Calculated properties

Formula & Symmetry & System & Functional & Remark & Result \\
\hline
Hf$_6$B$_3$N$_2$ & C2/m & - & GGA-PBEsol & - & formation energy -1.07 eV per atom \\
Ta$_2$WGe$_3$Si$_3$ & C2 & neutral $\mathrm{V_{Ta}}$ defect, vs. pure elements, 27 atoms/cell & BEEF-vdW & doubtful: it includes the strain energy of another functional's geometry & formation energy 2.22 eV \\